Simulation summary

tetragonal Mg2Ag2Sn in P4/mbm, no. 127; DFT-r2SCAN; average volume of magnesium atoms by Bader partitioning 6.6 Å3; average volume of silver atoms by Bader partitioning 28.2 Å3; average volume of tin atoms by Bader partitioning 30.2 Å3
orthorhombic Gd2OsB6 in Pbam, no. 55; DFT-r2SCAN; Gd 5d projected DOS at the Fermi level (states/eV per Gd atom) 0.094; Gd 4f projected DOS at the Fermi level (states/eV per Gd atom) 0.009; Os 5d projected DOS at the Fermi level (states/eV per Os atom) 0.096; B 2p projected DOS at the Fermi level (states/eV per B atom) 0.028
orthorhombic La2Cu in Cmcm, no. 63; DFT-r2SCAN; magnetization M 0.0 μB per atom
monoclinic Ti5Nb2Mo2 in C2/m, no. 12; DFT-r2SCAN; Im ε_inter at ħω = 0.5 eV 134; Im ε_inter at ħω = 0.75 eV 73; Im ε_inter at ħω = 1 eV 48; Im ε_inter at ħω = 1.25 eV 35; Im ε_inter at ħω = 1.5 eV 31; Im ε_inter at ħω = 2 eV 22
orthorhombic Ag3Zn in Pmmn, no. 59; DFT-r2SCAN; nearest-neighbour Ag–Ag distance 2.81 Å; closest Ag–Zn contact distance 2.83 Å
monoclinic Mg3Ni4Ga2 in C2/m, no. 12; DFT-r2SCAN; spectral position of the reflectivity minimum 430 nm; reflectivity at the bottom of the spectral dip 44 %
monoclinic Ta3Nb2In in C2/m, no. 12; DFT-r2SCAN; hyperbolic bandwidth 0.00 eV; mean interband ε″ (800–2500 nm) 57
α-FeO(OH); r2SCAN+U; ratio of bulk to shear moduli (K/G) 1.73; speed of sound (longitudinal) 7.16 km/s; speed of sound (transverse waves) 4.09 km/s; average speed of sound 4.55 km/s; θ_D 658 K; κ_L,min 2.0 W/(m K)